First-principles data

We ran r2SCAN+rVV10 on CaYbAsCl in R3m and found that its imaginary dielectric function ε2 (interband only) at 0.5 eV is 9.4, its imaginary dielectric function ε2 (interband only) at 0.75 eV is 6.1, its imaginary dielectric function ε2 (interband only) at 1 eV is 4.8, its imaginary dielectric function ε2 (interband only) at 1.25 eV is 2.7, its imaginary dielectric function ε2 (interband only) at 1.5 eV is 2.0 and its imaginary dielectric function ε2 (interband only) at 2 eV is 2.0.

When SnAuPtPd in I-4m2 is calculated with DFT (r2SCAN), the imaginary dielectric function ε2 (interband only) at 0.5 eV is 55, the imaginary dielectric function ε2 (interband only) at 0.75 eV is 25, the imaginary dielectric function ε2 (interband only) at 1 eV is 14, the imaginary dielectric function ε2 (interband only) at 1.25 eV is 11, the imaginary dielectric function ε2 (interband only) at 1.5 eV is 10 and the imaginary dielectric function ε2 (interband only) at 2 eV is 13.

When TiRh6Al5 in Cmmm is calculated with DFT (r2SCAN), the imaginary dielectric function ε2 (interband only) at 0.5 eV is 39, the imaginary dielectric function ε2 (interband only) at 0.75 eV is 23, the imaginary dielectric function ε2 (interband only) at 1 eV is 20, the imaginary dielectric function ε2 (interband only) at 1.25 eV is 18, the imaginary dielectric function ε2 (interband only) at 1.5 eV is 16 and the imaginary dielectric function ε2 (interband only) at 2 eV is 13.

When Pt3NiY2Si4 in P-4m2 is calculated with DFT (r2SCAN), the imaginary dielectric function ε2 (interband only) at 3 eV is 10 and the imaginary dielectric function ε2 (interband only) at 5 eV is 8.0.

We ran DFT (r2SCAN) on AgCu4Sc5 in P4/mmm and found that its imaginary dielectric function ε2 (interband only) at 3 eV is 8.0 and its imaginary dielectric function ε2 (interband only) at 5 eV is 7.6.

When RuMgAs in Pnma is calculated with DFT (r2SCAN), the imaginary dielectric function ε2 (interband only) at 3 eV is 13 and the imaginary dielectric function ε2 (interband only) at 5 eV is 7.8.

We ran DFT (r2SCAN) on Mg24Dy5 in I-43m and found that its imaginary dielectric function ε2 (interband only) at 3 eV is 8.4 and its imaginary dielectric function ε2 (interband only) at 5 eV is 2.7.

When Al5Ba5Ge in P-6m2 is calculated with DFT (r2SCAN), the imaginary dielectric function ε2 (interband only) at 0.5 eV is 19, the imaginary dielectric function ε2 (interband only) at 0.75 eV is 18, the imaginary dielectric function ε2 (interband only) at 1 eV is 29, the imaginary dielectric function ε2 (interband only) at 1.25 eV is 26, the imaginary dielectric function ε2 (interband only) at 1.5 eV is 19 and the imaginary dielectric function ε2 (interband only) at 2 eV is 20.